First-principles data

optB88-vdW//r2SCAN+rVV10 run on bare Mo(110), reaction Si(OH)(OtBu)3 → Si(OtBu)3* + OH* (Si(OH)(OtBu)3 = tris(tert-butoxy)(hydroxy)silane), 1.12 nm² cell (remark: r2SCAN+rVV10 missed its lab check on barriers; crowded by its periodic images; the adsorbed molecule has a nearly broken bond) finished: activation barrier (from the adsorbed state) = -0.02 eV
ωB97X-D3(BJ) run on gaseous SiF(OSiH3)⁺, doublet, cation of: fluoro(siloxo)silicon finished: Si-F distance (center to ligand) = 1.552 Å, Si-O distance (center to ligand) = 1.538 Å, F-Si-O angle (at the central atom) = 122 degrees
ωB97M-V//ωB97X-D3(BJ) run on gas-phase dissociation InH2(tBu)⁺ → InH(tBu) + H⁺ (remark: not checked against measurements) finished: dissociation energy at 0 K = 8.91 eV
HSE06 on r2SCAN geometries run on amorphous gallium-zinc oxide (5:1 Ga:Zn), O atom (bonded to 3 Ga; 3.04 Å from the defect) at an O vacancy (charge 0; the missing O was bonded to 3 Ga; nearest metals Ga at 1.4 Å, Ga at 1.5 Å, Ga at 2.1 Å, Ga at 3.2 Å and Ga at 3.3 Å) (remark: such values missed their lab check; a learned potential made the glass) finished: quadrupole coupling C_Q of ¹⁷O = 5.96 MHz